Calculated properties

Within AM05, La₃LuNa₄O₄ (space group No. 107) is found to have a calculated band gap of 0.0 eV.
Within DFT-HSE06, Ga2SeS (space group P2/m) is found to have a calculated band gap of 2.2 eV.
ordered Sc₀.₅In₀.₂₅Al₀.₂₅N (space group No. 65) was studied in DD-r²SCANH, where its calculated band gap equals 2.0 eV.
Within GW (G₀W₀@PBE), La₂O₆PbTi (space group No. 148) is found to have a calculated band gap of 3.1 eV.
SbTiZn₂ (space group No. 119) (on the lattice of ZrZn2Sb) was studied in DFT-HSE06, where its calculated band gap equals 0.0 eV.
Within DFT-r2SCAN, Ga2AlP2As (space group Cm) (+1.6% uniaxial strain along [100]) is found to have a calculated band gap of 1.6 eV.
cubic antiperovskite HNa₃Se was studied in DFT-HSE06, where its calculated band gap equals 3.8 eV.
Within DFT-r2SCAN, Ti3Cu4 (space group I4/mmm) (-0.5% uniaxial strain along [001]) is found to have a calculated band gap of 0.0 eV.